DFT results

CuCo3Ta2 [#166] by PBEsol+DMFT → highest long-lived on-site d-electron moment in the paramagnetic (PM) phase 0.218 μB, largest instantaneous d-shell magnetic moment 1.482 μB, quasiparticle mass enhancement factor m*/mb 1.309
Ta6AgAu3 [Amm2] by PBEsol → DOS near EF (about ±0.4 eV) 0.588 states/eV per atom, Hill shear modulus 75.15 GPa, aggregate Young's modulus Y (VRH) 201.3 GPa, maximum zone-centre phonon frequency ω_max of the modelled cell 182.8 cm-1, ΔH_mix relative to Ta3Au2 (I4/mmm) and Ta3Ag2 (I4/mmm) -4.518 meV/atom, Hill-averaged Poisson ratio 0.339
Zn4AuTi [#191] by rMS-RPBEl → DOS near EF (about ±0.2 eV) 0.494 states/eV per atom
ZnCd4S4Te [#119] by r²SCAN → volume per atom 25.8 Å³/atom
Al5In2P3As4 [#160] by SevenNet-0 (machine-learned potential) → E_form -0.44 eV atom⁻¹
AgTiZr4 [#123] by WC → DOS near EF (about ±0.2 eV) 1.259 states/eV per atom
YIn2Sc2N5 [#160] by PBEsol0 → elastic stiffness c33 393.2 GPa, elastic stiffness c44 102.2 GPa, Hill-averaged Poisson ratio 0.254, longitudinal wave velocity of the polycrystalline aggregate 7.526 km/s, vt (polycrystal) 4.321 km/s, Debye temperature derived from elastic moduli 621.9 K
Au2Ca4AsP [#10] by r²SCAN → length of lattice vector a 7.122 Å, unit-cell edge length b 4.332 Å, lattice parameter c 7.505 Å, calculated density 5.056 g/cm^3, nearest-neighbor distance averaged over all atoms 2.934 Å, interaxial angle β in the conventional cell 110.6 °